1. NdRbSe4Si (P2_1/m): r²SCAN+rVV10 shifted to the HSE06 gap refractive index at 34° from [001] at a wavelength of 589 nm 2.38, n (E ∥ b, λ = 589 nm) 2.46, index of refraction at 589 nm along a principal axis tilted 15° from a 2.51